{"compound": "P-3m1 CaZn2P2(0001) on F-43m CdS(111)A", "method": "r²SCAN+rVV10", "work of separation [J/m²]": 0.969, "shortest distance across [Å]": 2.52, "interface dipole [eV]": 0.621}
{"compound": "thallium bismuth sulfide (0001) (R-3m) on rubidium hexachlorotellurate (111) (Fm-3m)", "method": "r²SCAN+rVV10", "work of separation [J/m²]": 0.153, "shortest distance across [Å]": 3.58, "interface dipole [eV]": 0.182}
{"compound": "P2/c InNbO4(010) on Ibam Ba2ZnSb2(010)", "method": "r²SCAN+rVV10", "work of separation [J/m²]": 1.36, "shortest distance across [Å]": 2.63, "interface dipole [eV]": 1.74}
{"compound": "molybdenum disilicide (101) (I4/mmm) on LaCu2(10-11) (P6/mmm)", "method": "r²SCAN+rVV10", "work of separation [J/m²]": 2.80, "shortest distance across [Å]": 2.30, "contact potential [eV]": 1.96}
{"compound": "strontium titanate (100) (Pm-3m) on zinc tin phosphide (110) (I-42d), fit 4", "method": "r²SCAN+rVV10", "work of separation [J/m²]": 0.785, "shortest distance across [Å]": 1.99, "interface dipole [eV]": -2.17}
{"compound": "P2/c InNbO4(110) on C2221 BaNb2O6(010), fit 2", "method": "r²SCAN+rVV10", "work of separation [J/m²]": 1.50, "shortest distance across [Å]": 1.82, "interface dipole [eV]": -0.829}
{"compound": "Ca3Ti2O7(110) (Cmc21) on tristrontium silicate (110) (P4/ncc)", "method": "r²SCAN+rVV10", "work of separation [J/m²]": 1.37, "shortest distance across [Å]": 1.82, "interface dipole [eV]": 2.22}
{"compound": "interface between antimony(0001) and zirconia(001) (baddeleyite type)", "method": "r²SCAN+rVV10", "remark": "this method failed a lab check: a work of adhesion's change between two substrates", "work of separation [J/m²]": 0.450, "work of adhesion (at most twice the metal's surface energy) [J/m²]": 0.447}
{"compound": "YPt3(111) (Pm-3m) on tungsten carbide (11-20) (P-6m2)", "method": "r²SCAN+rVV10", "work of separation [J/m²]": 4.80, "shortest distance across [Å]": 2.20, "contact potential [eV]": -0.436}
{"compound": "AlGaN2(100) (Pmc21) [wurtzite (11-20)] on zinc germanium phosphide (100) (I-42d)", "method": "r²SCAN+rVV10", "work of separation [J/m²]": 1.57, "shortest distance across [Å]": 1.89, "interface dipole [eV]": 0.390}
{"compound": "interface between nickel(001) and ZrO2-terminated cubic perovskite-structured barium zirconate (001)", "method": "r²SCAN+rVV10", "remark": "this method failed a lab check: a work of adhesion's change between two substrates", "work of separation [J/m²]": 1.54, "work of adhesion (at most twice the metal's surface energy) [J/m²]": 1.54, "contact angle [degrees]": 118}
{"compound": "thallium chloride (100) (Pm-3m) on CZTS(100) (I-4)", "method": "r²SCAN+rVV10", "work of separation [J/m²]": 0.360, "shortest distance across [Å]": 2.45, "interface dipole [eV]": -1.12}